amorphous SiO2 surface with 4.1 OH groups per nm², band of the Si-O stretch of OH bonded to Si (mixed with the motion of the slab's own bonds; the lower in wavenumber of 2 such; 2 modes per cell) at the reacting site after the step O-H* + O-HfBr3* → (O)2HfBr2* + HBr (earlier: HfBr4 binds at O-H and loses Br as HBr), 1.5 nm² supercell by PBEsol (remark: such values missed their lab check in r2SCAN+rVV10; one small patch, and a learned potential made the glass; the product may have lower forms) -> mean harmonic wavenumber weighted by IR intensity 941 cm⁻¹